First-principles data

Calculations on Ti2AuAg (Pmma) with DFT-PBEsol yield a density of states within about 0.2 eV of the Fermi energy of 0.549 states/eV per atom.

With AM05, we obtain for MnCoBi3 (#65) a density of states within about 0.2 eV of the Fermi energy of 0.598 states/eV per atom, a spin polarization near the Fermi level of -4.45 % and a maximum local spin moment of 3.689 μB.

With DFT-PBEsol, we obtain for Zr2TiMoN4 (#10) (+3% biaxial strain parallel to (100)) a density of states within about 0.2 eV of the Fermi energy of 0.352 states/eV per atom, a strain energy per atom of 25.97 meV atom⁻¹ and an average in-plane stress (tensile positive) of 13.22 GPa.

Calculations on NiAg2Sn4 (#12) with DFT-PBEsol yield a density of states within about 0.2 eV of the Fermi energy of 0.381 states/eV per atom, an isotropic shear modulus μ (Hill approximation) of 29.50 GPa, a Hill-averaged Young's modulus of 79.08 GPa, a Poisson's ratio (Voigt–Reuss–Hill average) of 0.341, a longitudinal wave velocity of the polycrystalline aggregate of 3.779 km/s and a vt (polycrystal) of 1.858 km/s.

Calculations on Mg2CdSnSe4 (Pmm2) (on the lattice of Mg2PbSnSe4) with WC yield a density of states within about 0.2 eV of the Fermi energy of 0.079 states/eV per atom.

With MS-PBEl, we obtain for Ti2SnS4Te2 (#8) a density of states within about 0.2 eV of the Fermi energy of 0.238 states/eV per atom.

Calculations on ZrTi2MoZn2 (#65) ([001] axis strained uniaxially by +1.5%) with HSE12s yield a density of states within about 0.2 eV of the Fermi energy of 0.752 states/eV per atom, a strain energy per atom of 1.348 meV atom⁻¹ and a uniaxial tensile stress (negative in compression) of 1.416 GPa.

Calculations on TiAuAl (P63/mmc) (-0.75% biaxial strain in the (10-10) plane) with DFT-HSE06 yield a density of states within about 0.2 eV of the Fermi energy of 0.591 states/eV per atom, a strain energy per atom of 1.625 meV atom⁻¹ and an average in-plane stress (tensile positive) of -1.923 GPa.